formula & symmetry & case & theory & result \\
\hline
Ba$_2$Ag & I4/mmm & - & LDA & density of states within about 0.2 eV of the Fermi level 0.865 states/eV per atom; mean Fermi velocity 4.075 10⁵ m/s \\
Mg5Y3 & I4/mmm & on the lattice of Mg5Sc3 & AM05 & density of states within about 0.2 eV of the Fermi level 0.758 states/eV per atom \\
PdAl$_2$ & Fm-3m & - & optPBE-vdW & density of states within about 0.2 eV of the Fermi level 0.397 states/eV per atom; mean Fermi velocity 10.40 10⁵ m/s \\
MoIr & P4/mmm & - & PBEsol & density of states within about 0.2 eV of the Fermi level 0.513 states/eV per atom; mean Fermi velocity 7.426 10⁵ m/s; shear modulus (Hill average) 194.9 GPa; Young's modulus (Hill average) 491.6 GPa; elastic constant C11 681.3 GPa; elastic constant C12 99.95 GPa \\
TaIrZn & Imm2 & constrained to the TaIrAu lattice & HSE06 & density of states within about 0.2 eV of the Fermi level 0.524 states/eV per atom; mean Fermi velocity 4.699 10⁵ m/s \\
D022 NbPd$_3$ & - & +1.8% shear deformation between [110] and [001] & HSE06 & density of states within about 0.2 eV of the Fermi level 0.336 states/eV per atom; mean Fermi velocity 5.924 10⁵ m/s; energy relative to the unstrained cell 1.771 meV/atom; shear stress 2.087 GPa \\
Sn$_2$TaSe$_4$Te$_2$ & C2/m & biaxially strained by +1% in the (001) plane, cell otherwise fixed & MS-B86bl & density of states within about 0.2 eV of the Fermi level 0.484 states/eV per atom \\
V$_2$MnFeRu$_4$ & I4/mmm & - & r²SCAN & density of states within about 0.2 eV of the Fermi level 0.651 states/eV per atom; spin polarisation near the Fermi level 8.00 %; largest spin moment on one atom 3.541 μB \\
PbZn4SeTe4 & I4/mmm & - & LDA & density of states within about 0.2 eV of the Fermi level 0.427 states/eV per atom \\
WNi$_6$Zn & P4/mmm & under biaxial strain of +1% in the (001) plane & HSE06 & density of states within about 0.2 eV of the Fermi level 0.195 states/eV per atom; energy relative to the unstrained cell 2.059 meV/atom; mean in-plane stress, positive in tension 2.942 GPa \\
ordered ZrS$_{0.5}$SeTe$_{0.5}$ & Pm & - & rVV10 & density of states within about 0.2 eV of the Fermi level 0.114 states/eV per atom; shear modulus (Hill average) 19.20 GPa; Young's modulus (Hill average) 47.70 GPa; Poisson's ratio (Hill average) 0.242 \\
NbRuIrCo & Pmmm & external pressure of 1.5 GPa & PBEsol & density of states within about 0.2 eV of the Fermi level 0.835 states/eV per atom; mean Fermi velocity 4.148 10⁵ m/s \\
CsCl-type ScPt & - & - & PBEsol & density of states within about 0.2 eV of the Fermi level 0.631 states/eV per atom; mean Fermi velocity 6.923 10⁵ m/s; shear modulus (Hill average) 44.34 GPa; Young's modulus (Hill average) 121.3 GPa; elastic constant C11 190.9 GPa; elastic constant C12 133.5 GPa \\
Y2B & R-3m & - & HSE06 & density of states within about 0.2 eV of the Fermi level 0.775 states/eV per atom; mean Fermi velocity 2.632 10⁵ m/s \\
MoNiAl & Imma & - & LDA & density of states within about 0.2 eV of the Fermi level 0.581 states/eV per atom \\
BaGe2 & R-3m & on the lattice of SrGe2 & r²SCAN & density of states within about 0.2 eV of the Fermi level 0.175 states/eV per atom; mean Fermi velocity 4.006 10⁵ m/s; Drude plasma energy (along c) 1.718 eV; resistivity times mean free path, ρλ (along c) 78.47 10⁻¹⁶ Ω m² \\
YGe$_3$ & Cmcm & - & LDA & density of states within about 0.2 eV of the Fermi level 0.315 states/eV per atom \\
ordered InP$_{0.2}$Sb$_{0.8}$ & R3m & under biaxial strain of +1.5% in the (0001) plane & PBEsol & density of states within about 0.2 eV of the Fermi level 0.060 states/eV per atom; energy relative to the unstrained cell 4.140 meV/atom; mean in-plane stress, positive in tension 1.316 GPa \\
ScPdAuZn & F-43m & - & PBEsol & density of states within about 0.2 eV of the Fermi level 0.464 states/eV per atom; mean Fermi velocity 7.020 10⁵ m/s; shear modulus (Hill average) 26.82 GPa; Young's modulus (Hill average) 75.41 GPa; elastic constant C11 146.9 GPa; elastic constant C12 127.1 GPa \\
Pd$_2$B & Pnnm & +2% [001] uniaxial strain, lateral dimensions fixed & MN15-L & density of states within about 0.2 eV of the Fermi level 0.264 states/eV per atom \\
TiNbGaAl & Pmmm & under biaxial strain of +2% in the (100) plane & r²SCAN+SOC & density of states within about 0.2 eV of the Fermi level 0.507 states/eV per atom; mean Fermi velocity 5.215 10⁵ m/s; energy relative to the unstrained cell 4.366 meV/atom; mean in-plane stress, positive in tension 2.117 GPa \\
W2B3 & Imm2 & - & AM05 & density of states within about 0.2 eV of the Fermi level 0.266 states/eV per atom \\
W$_2$Al & I4/mcm & - & LDA & density of states within about 0.2 eV of the Fermi level 0.613 states/eV per atom \\
InAl4P3N2 & R3m & - & HSE06 & density of states within about 0.2 eV of the Fermi level 0.036 states/eV per atom \\